Simulation summary

Q: What does r2SCAN molecular dynamics give for a recoiling In atom in InGaAs2 (CuAu-ordered zinc blende structure, bonded to 4 As, 144-atom cell at 0 K, kicked along [-0.52 -0.3 1], 24° from pointing at a bonded neighbour, on a line that passes 1.1 Å from the As atom 2.4 Å ahead) (remark: not checked against measurements; from the kinematics of one head-on collision with a free atom)?
A: The minimum Xe ion energy to give the threshold recoil (for any lasting damage) is 16.5 eV and the minimum electron energy to give the threshold recoil (for any lasting damage) is 556 keV.